- (110)-oriented Nb$_{3}$MoCo$_{2}$ surface (Fmm2, #42), slab thickness = 8.5 Å: DFT (PBEsol) computed energy gap 0.00 eV
- PtPdTe4 (P21/c), (010) surface, 9.9 Å film: PW91 work function φ 4.48 eV
- Bi2Sb2SeTe2S3, Si substituting for Sb (3-fold site) in a sheet, 25% Si: DFT (PBE) net spin magnetic moment per cell 1 Bohr magnetons, highest spin moment of any atom 0.145 Bohr magnetons
- (110)-oriented zincblende BN surface, slab thickness = 7.7 Å: DFT (PBEsol) (remark: doubtful: it includes the strain energy of another functional's geometry) surface energy γ 3.12 J m⁻²